Calculated properties

CaIrGa4 (space group Pmma) | DFT-HSE06 (remark: doubtful: it includes the strain energy of another functional's geometry) | formation energy: -0.59 eV per atom
Ag2GeSbS4 (space group Pmn2_1) | PET-OMAD-S (machine-learned potential) | formation energy: -0.16 eV per atom
NiPtSe4 (space group P1) | DFT-HSE06 (remark: doubtful: it includes the strain energy of another functional's geometry) | formation energy: -0.37 eV per atom
Sc3In2Ga2N7 (space group R3m) | DFT-r2SCAN | formation energy: -0.92 eV per atom
AgSeO3 (space group P2_1/m), ultrathin sheet, 1 layer thick | MACE-MPA-0 (machine-learned potential) (remark: doubtful: it includes the strain energy of another functional's geometry) | formation energy: -0.57 eV per atom
YAuO (space group P4/nmm) | DFT-PBEsol | formation energy: -2.28 eV per atom
Mg2MoWN4 (space group C2/m) | DFT (LDA) (remark: doubtful: it includes the strain energy of another functional's geometry) | formation energy: -1.54 eV per atom
Mg2Zn3S4Se (space group Imm2) | MACE-MPA-0+D3(BJ) (machine-learned potential) | formation energy: -1.06 eV per atom
SrIr4In6 (space group I-42m) | MS0 (remark: doubtful: it includes the strain energy of another functional's geometry) | formation energy: -0.20 eV per atom
Pt2GeBi (space group Pbcm) | r²SCAN+SOC | formation energy: -0.26 eV per atom
TaMo2 (space group P4/mmm) | SevenNet-0 (machine-learned potential) | formation energy: -0.19 eV per atom
Sc5PBi2As2 (space group Imm2) | DFT-PBEsol | formation energy: -1.09 eV per atom
Pd2CuAl3 (space group P-3m1) | DFT-PBEsol | formation energy: -0.69 eV per atom
Mg3Cd3La8Ge2 (space group I4/mmm) | DFT-HSE06 (remark: doubtful: it includes the strain energy of another functional's geometry) | formation energy: -0.42 eV per atom
Sc2Si3Ge3 (space group C2/m) | DFT-HSE06 | formation energy: -0.36 eV per atom
PbCdSn3Te5 (space group Cm) | DFT-PBEsol | formation energy: -0.29 eV per atom